DFT results

Calculations on the reaction O-H* + Hf(NO3)4 → O-Hf(NO3)3* + HNO3 at a full inhibitor layer of acetic acid (bound by AcOH + OH* → C2H3O2* + H2O; 6.7 per nm²), less one molecule per cell, on amorphous HfO₂ with 6.7×10¹⁴ OH/cm² (1.19 nm² periodic slab model) with ωB97M-V//r2SCAN+rVV10 (remark: not checked against measurements; a surface atom is drawn up, over an unknown barrier; from a constrained structure, not a true saddle; one patch of a glass that a learned potential made) yield a transition-state energy (relative to the separated reactants) of -0.57 eV, an activation barrier (from the adsorbed state) of 1.13 eV and a shift of the transition-state energy by the inhibitor (inhibited less uninhibited surface, each at its best site) of 1.08 eV.